DFT-HSE06 run on beta-carborundum, iridium-on-carbon substitution, charge +1 (remark: from a small supercell, whose images affect the defect strongly) finished: on-site force constant of Ir (in any direction) = 29.2 eV/Å²